[optB88-vdW//rev-vdW-DF2] the reaction CH3N(CH)CH2* → CH3NCH2* + CH* on Pt(111) (remark: not checked against measurements): reaction energy (each species adsorbed separately) = -0.06 eV
[HSE06-D3(BJ)//r2SCAN+rVV10] otherwise hydrogen-terminated Ge(110) surface, reaction Br* + H* → HBr(g) (recombinative desorption) at two top atoms that face each other across a trough (Ge-Br and Ge-H), 1.36 nm² supercell (remark: not checked against measurements): reaction energy (to the separated products) = 2.68 eV, reaction energy (to the adsorbed products, before desorption) = 2.33 eV, desorption energy of the gaseous product = 0.35 eV
[rev-vdW-DF2] reaction SiH₃CH₃* → SiH₂CH₃* + H* on Si-terminated IrSi(011) (axes b < a < c) precovered with 7.6 Si per nm², supercell area of 1.57 nm² (remark: not checked against measurements): reaction energy (each species adsorbed separately) = -0.89 eV
[rev-vdW-DF2] bond-breaking step that turns adsorbed CH₃CH₂CH₂C into adsorbed CH₃CH₂CHC plus hydrogen adatom on Al/Ru-terminated RuAl(110) (remark: not checked against measurements): reaction energy (each species adsorbed separately) = 0.00 eV
[RPBE//rev-vdW-DF2] elementary step N₂O(ad) → NO(ad) + N(ad) on acac-modified Ru(0001) (ligand density 2.5 nm⁻²), 1.59 nm² cell, acac: acetylacetonate (remark: not checked against measurements): reaction energy (each species adsorbed separately) = -1.96 eV
[RPBE//rev-vdW-DF2] the reaction Si(CH3)3* → Si(CH3)2* + CH3* on Al/Cu-terminated θ-CuAl2(101) (remark: not checked against measurements): reaction energy (each species adsorbed separately) = 0.32 eV
[rev-vdW-DF2//r2SCAN+rVV10] otherwise hydrogen-terminated Ge(110) surface, reaction I* + H* → HI(g) (recombinative desorption) at two bonded surface atoms (Ge-I and Sn-H), 1.36 nm² supercell (remark: not checked against measurements): reaction energy (to the separated products) = 1.50 eV, reaction energy (to the adsorbed products, before desorption) = 1.17 eV, desorption energy of the gaseous product = 0.32 eV
[optB88-vdW//rev-vdW-DF2] reaction NiH(tmeda)Cl* → Ni(tmeda)Cl* + H* on Al-terminated Ni2Al3(10-11), tmeda: tetramethylethylenediamine (remark: this method puts whole depositions too far uphill): reaction energy (each species adsorbed separately) = -0.05 eV
[r2SCAN+rVV10//rev-vdW-DF2] the reaction CH3C* + O* → CH2C* + OH* on Rh(100) (remark: not checked against measurements): reaction energy (each species adsorbed separately) = 0.09 eV
[r2SCAN+rVV10//rev-vdW-DF2] dissociation of HCN* into CH* and N* on the Si-terminated (112) surface of tetragonal WSi₂ precovered with 12.1 N atoms/nm², supercell area of 1.24 nm² (remark: not checked against measurements; the surface itself rearranges; the layer rearranges into a lower form than its reference; the layer rearranges into a higher form than its reference, and a lower one may exist; the layer has a lower arrangement that the search missed; may include a further rebuilding of the surface): reaction energy (each species adsorbed separately) = -0.60 eV
[rev-vdW-DF2] the reaction H2* + F* → HF* + H* on Al-terminated D023-ZrAl3(110) (remark: not checked against measurements): reaction energy (each species adsorbed separately) = 1.38 eV
[r2SCAN+rVV10//rev-vdW-DF2] surface reaction Si₂H₆(a) → 2 SiH₃(a) on Si-terminated Mo₃Si (110) precovered with 8.9 Cl per square nanometre, supercell area of 1.35 nm² (remark: not checked against measurements; an adsorbed state may be short-lived; the layer rearranges into a higher form than its reference, and a lower one may exist): reaction energy (each species adsorbed separately) = 1.43 eV
[optB88-vdW//rev-vdW-DF2] CH₃OH* + O* → CH₃O* + OH* over Mo(110) at an O precoverage of 6.2 per nm², supercell area of 1.12 nm² (remark: not checked against measurements): reaction energy (each species adsorbed separately) = -0.50 eV
[optB88-vdW//rev-vdW-DF2] the reaction AlCl3* + CuI* → AlCl3I* + Cu* on Al/Cu-terminated η2-CuAl(001) (axes b < c < a) (remark: this method puts whole depositions too far uphill): reaction energy (each species adsorbed separately) = 0.59 eV
[HSE06-D3(BJ)//r2SCAN+rVV10] Si(110), with one H on each top Si atom, etch step (*Si)(*SiH)2Si• + XeF2(g) → (*Si)(*SiH)2SiF + XeF(g) (the dangling bond taking F from XeF2), 1.25 nm² cell (remark: not checked against measurements; other bonds change too): reaction energy (from the separated reactants to the separated products) = -3.27 eV, reaction energy (from the separated reactants to the adsorbed products, before desorption) = -6.22 eV, desorption energy of the gaseous product = 2.96 eV
[optB88-vdW//rev-vdW-DF2] the reaction Sc(Me-amd)Cp2* + H* → ScCp2* + HMe-amd* on Sc/Si-terminated ScSi(010) (axes c < a < b), HMe-amd: N,N'-dimethylacetamidine, Me-amd: N,N'-dimethylacetamidinate (remark: this method puts whole depositions too far uphill; an adsorbate's ring lies on the surface, and has nearly left its metal): reaction energy (each species adsorbed separately) = 1.23 eV
[optB88-vdW//rev-vdW-DF2] the reaction ZrF2* + H* → ZrF* + HF* on Si-terminated ZrSi2(021) (axes c < a < b) (remark: this method puts whole depositions too far uphill): reaction energy (each species adsorbed separately) = 1.89 eV
[RPBE//rev-vdW-DF2] elementary step COOH* → CO₂* + H* on the Si-terminated (210) surface of HfSi (cell with b < c < a) (remark: not checked against measurements): reaction energy (each species adsorbed separately) = -0.71 eV
[RPBE//rev-vdW-DF2] surface step Al(N(CH₃)₂)2(a) → Al(N(CH₃)₂)(a) + N(CH₃)₂(a) over the Al-terminated (100) surface of NiAl (remark: this method puts whole depositions too far uphill): reaction energy (each species adsorbed separately) = -0.14 eV
[r2SCAN+rVV10//rev-vdW-DF2] decomposition of surface-bound SiI₃N(CH₃)₂ to surface-bound N(CH₃)₂ and SiI₃ on silicon-terminated Mo₅Si₃(110) (remark: not checked against measurements): reaction energy (each species adsorbed separately) = -1.51 eV
[optB88-vdW//rev-vdW-DF2] reaction Si3H8* → SiH3SiH2SiH2* + H* on Si-terminated tetragonal MoSi2(112) precovered with 3.6 (Cp) per nm², supercell area of 1.65 nm² (remark: not checked against measurements; the layer rearranges into a higher form than its reference, and a lower one may exist; the search may have missed a lower arrangement of the layer): reaction energy (each species adsorbed separately) = 0.02 eV
[HSE06-D3(BJ)//r2SCAN+rVV10] otherwise adsorbate-free InN(10-10) surface, reaction Al(CH3)2* + H* → AlCH3* + CH4(g) (elimination from an adsorbed fragment; the group's CH3 leaves with the other site's H) at two bonded surface atoms (In-H and N-Al(CH3)2), 1.61 nm² supercell (remark: not checked against measurements; the initial surface has a lower form; the surface rearranged as it relaxed): reaction energy (to the separated products) = 0.28 eV
[RPBE//r2SCAN+rVV10] (101) α-cristobalite SiO₂ bearing 4.9 NH₂ groups per nm², etch step (*O)3Si(NH2) + HCl(g) → (*O)3SiCl + NH3(g) (HCl replacing NH2), cell area 1.63 nm² (remark: not checked against measurements; the surface is metastable, as it has a lower form): reaction energy (from the separated reactants to the separated products) = -0.27 eV, reaction energy (from the separated reactants to the separated products, at the best site found) = -0.33 eV, reaction energy (from the separated reactants to the adsorbed products, before desorption) = -0.26 eV, desorption energy of the gaseous product = -0.01 eV
[r2SCAN+rVV10//rev-vdW-DF2] reaction H2* + Cl* → HCl* + H* on Si-terminated CoSi2(111) precovered with 9.9 Cl per nm², supercell area of 1.12 nm² (remark: not checked against measurements; the surface itself rearranges; the layer rearranges into a lower form than its reference; the layer has a lower arrangement that the search missed; may include a further rebuilding of the surface): reaction energy (each species adsorbed separately) = -0.21 eV